Simulation summary

diamond-cubic Ge (space group Fd-3m), interstitial Mn (Mn(i)), at the measured lattice, charge +2, spin 5/2, about Td symmetry, nucleus: Ge with 4 Ge at 2.45 to 2.52 Å and 1 Mn at 2.58 Å, 2.58 Å from the atom with the most spin, mean of 4 alike by PBEsol on HSE06 geometries (remark: the isotropic part lacks core polarization) -> ⁷³Ge isotropic HF parameter a 0.71 MHz, ⁷³Ge anisotropic hf coupling A_aniso (A∥ = A_iso + 2A_aniso) 0.51 MHz
zincblende SiGe, Mn on the Si site (Mn(Si)), an ordered alloy, charge -1, spin 2, about Cs symmetry, nucleus: Ge with 3 Si at 2.37 to 2.38 Å and 1 Mn at 2.46 Å, 2.46 Å from the atom with the most spin by PBEsol on HSE06 geometries (remark: may be spin-contaminated; the isotropic part lacks core polarization) -> ⁷³Ge isotropic HF parameter a 4.79 MHz, ⁷³Ge anisotropic hf coupling A_aniso (A∥ = A_iso + 2A_aniso) 0.10 MHz